Computed values

wurtzite beryllia [P63mc, #186], nearest-neighbor V_O–Li_Be pair, ground-state structure at each charge state q / DD-r2SCAN (remark: not checked against measurements) / lowest eigenvalue of the elastic dipole tensor in charge state +1, with the Fermi level at the VBM (positive for lattice expansion): 7.0 eV / second-largest principal value of the elastic dipole tensor P_ij at q = +1 with the Fermi level at the valence band edge (positive sign for expansion): 11.0 eV / P_max(q = +1, E_F = E_VBM), largest eigenvalue of the elastic dipole tensor (positive = expansion): 13.1 eV
hexagonal La2O3 [P-3m1], Hf on La's site next to a vacancy of O, in its lowest form at each charge / hybrid DFT (HSE06) (remark: not checked against measurements) / lowest eigenvalue of the elastic dipole tensor in charge state +3, with the Fermi level at the VBM (positive for lattice expansion): -6.9 eV / second-largest principal value of the elastic dipole tensor P_ij at q = +3 with the Fermi level at the valence band edge (positive sign for expansion): -6.7 eV / P_max(q = +3, E_F = E_VBM), largest eigenvalue of the elastic dipole tensor (positive = expansion): 1.6 eV